Calculated properties

| formula | symmetry | case | theory | surface energy [J/m²] |
|---|---|---|---|---|
| TmFeO3 | Pnma | (001) surface, ending in 2 O over O | r2SCAN+U | 1.60 |